At the r2SCAN level, Mg2PdCuGe2 [Ibam] shows a heat of formation of -0.3 eV atom⁻¹.